First-principles data

hexagonal Os in #194 by r2SCAN meta-GGA => density 22.54 g/cm³, energy above competing phases 1 meV/atom, cohesive energy 8.12 eV/atom, states at Fermi level 0.58 per eV per atom [experiment: density = 22.59 g/cm³ (hcp), cohesive energy = 787 kJ/mol, or 8.16 eV per atom (sublimation enthalpy to atoms)]
alpha-Ta5Si3, (112) face by r2SCAN meta-GGA => work function 3.9 eV
cubic MgY2Te4 in #227 by derived from HSE06, and from the study of doping limits (r2SCAN+rVV10, against HSE06's band edges) => span between the two doping limits 2.04 eV
cubic Co5O8 in #216 by r2SCAN meta-GGA => largest atomic moment 2.64 μB, magnetisation 0.46 T, size of the spin polarisation at Fermi level 100 %, lead of parallel spins over the best other order 54 meV per magnetic atom
orthorhombic AlRu48W15 in #42 by r2SCAN meta-GGA => net moment 0.0 μB per atom
SrCa7Sc16Se32 in C2/m, (22-1) surface by r2SCAN meta-GGA => surface energy 0.4 J/m²
CaAgBi in P63mc by r2SCAN+rVV10 => density 7.57 g/cm³, energy above competing phases -25 meV/atom, cohesive energy 3.29 eV/atom
Zn8Ga15TiO32 in R-3m by r2SCANh => volume 10 Å³ per atom